{"formula": "model native CuO_x surface (Cu₂O(100), 5.6 bridge-bonded OH per nm²) relative to a model SiOCH surface (methylated amorphous SiO₂, 2.8 Si-CH₃ and 1.4 OH per nm²)", "case": "initial uptake of bis(ethylcyclopentadienyl)ruthenium after the inhibitor aniline (100 Pa; a layer with a one-molecule gap in each cell wherever it stays), precursor partial pressure 10 Pa", "xc": "transition-state theory on optB88-vdW//r2SCAN+rVV10 (no better than guessing on published processes)", "remark": "r2SCAN+rVV10 missed its lab check on sticking probabilities; first steps on ideal surfaces, not a film's selectivity; one patch of a glass that a learned potential made; the slab may have a lower form; this approach missed its lab check on selectivity; uptake on SiOCH is rough; uptake on oxidised Cu is rough", "log10(rate on oxidised Cu / rate on SiOCH) at 250 °C": 1.5, "log10(rate on oxidised Cu / rate on SiOCH) at 350 °C": 1.0}